Calculated properties

Compound, Symmetry, System, Functional, Remark, Electron affinity [eV], lab value
ordered Cd0.5Hg0.5Te, -, "(11-20)-oriented film, ~9 Å thick ({110} of the parent cubic lattice)", DFT-HSE06, -, 3.9, -
M'-YTaO4, P2/c, "(010) surface, 16.3 Å film", DFT-PBE, -, 3.4, -
trigonal Cu2AsBr (11-20) surface, P3m1, slab thickness = 7.1 Å, RPBE, -, 3.6, -
CdTe, -, "(110)-oriented film, thickness ≈ 9 Å, Se substituted for the outermost Te", PBEsol+D3(BJ), -, 4.5, -
2H-SnS2, -, "atomically thin sheet, layer count 2", HSE06@PBE, -, 5.0, "SnS2 (P-3m1): electron affinity 4.16 eV (single crystal, 300 K, slight surface contamination, possible band bending, XPS and IPES)"
WSSe, Pm, "sheet, 4 layers", DFT-PBE, doubtful, 3.7, -
WMoSe2Te2, -, atomically thin sheet, DFT-r2SCAN, doubtful, 4.3, -
RbTlSnF6, P3m1, "(11-20) surface, 12.4 Å film", DFT-HSE06, -, 2.4, -
HfZrS4, I-4m2, "(100) surface, 7.6 Å film", DFT-r2SCAN, -, 4.9, -
ordered In0.5Ga0.5Te, -, atomically thin sheet, DFT-PBE, -, 3.9, -
monoclinic Cu2InAlO4 (010) surface, C2/m, slab thickness = 7.7 Å, WC, -, 4.5, -
orthorhombic ordered Ge0.5Si0.5O2 (110) surface, C222_1, slab thickness = 15.2 Å, HSE06@PBE, -, 3.6, -
chalcopyrite MgGeP2 (110) surface, -, slab thickness = 4.1 Å, HSE06@PBE, -, 4.0, -
CdZnSeTe, R3m, "(11-20) surface, 4.4 Å film", HSE06@PBE, -, 3.3, -
orthorhombic Sb2Te3, Pnma, "atomically thin sheet, layer count 2", HSE06@PBE, -, 3.9, -
anatase-type ZrO2 (001) surface, I4_1/amd, slab thickness = 5.4 Å, HSE06@PBE, -, 1.6, ZrO2 (phase not stated): electron affinity 2.07 eV
rhombohedral Be3CdS3Se (11-20) surface, R3m, slab thickness = 3.6 Å, HSE03, -, 2.9, -
trigonal PtS2, P-3m1, "atomically thin sheet, layer count 2", DFT (LDA), -, 5.0, -
beta-AlGaO3, C2/m, "(100) surface, 17.7 Å film", HSE06@PBE, -, 3.4, -
rhombohedral Al4P2AsSb (11-20) surface, R3m, slab thickness = 8.1 Å, DFT (LDA), -, 4.4, -
orthorhombic ordered Si1.5Ge0.5C (100) surface, Imm2, slab thickness = 7.8 Å, DFT-PBEsol, -, 5.0, -
3R-WS2, R3m, "sheet, 1 layer", PBEsol+D3(BJ)-ATM+SOC, -, 3.9, -
cubic CaF2 (111) surface, Fm-3m, slab thickness = 18.8 Å, DFT-r2SCAN, -, 0.9, -
MgCdTe2, R3m, "(11-20) surface, 9.3 Å film", PBE+D3, -, 3.7, -